Calculated properties

DFT-PBE run on NbPS [Immm], +1.5% uniaxial strain along [100] finished: density of states within about 0.2 eV of the Fermi level = 0.581 states/eV per atom
optB88-vdW run on Zr2SSeTe2 [P3m1], +1% uniaxial strain along [1-100] (remark: doubtful) finished: density of states within about 0.2 eV of the Fermi level = 0.173 states/eV per atom
rev-vdW-DF2 run on Sb2RuCoO6 [P4mm], at 4 GPa finished: density of states within about 0.2 eV of the Fermi level = 0.462 states/eV per atom
DFT-PBEsol run on Ca2Ge [P63/mmc], at 8 GPa finished: density of states within about 0.2 eV of the Fermi level = 0.079 states/eV per atom
DFT-PBE run on VRe2S4Se2, ultrathin sheet, +4% biaxial strain in its plane finished: density of states within about 0.2 eV of the Fermi level = 0.312 states/eV per atom
DFT-PBEsol run on hafnium(III) nitride [P63/mmc] finished: density of states within about 0.2 eV of the Fermi level = 0.388 states/eV per atom, mean Fermi velocity = 4.922 10⁵ m/s
r²SCAN+rVV10 run on Mo2W2Ta [Fmm2], +2.25% shear strain between [001] and [100] finished: density of states within about 0.2 eV of the Fermi level = 0.426 states/eV per atom
vdW-DF run on RuNbSr2O6 [I4/m] finished: density of states within about 0.2 eV of the Fermi level = 0.368 states/eV per atom, spin polarisation near the Fermi level = -86.37 %, largest spin moment on one atom = 0.738 μB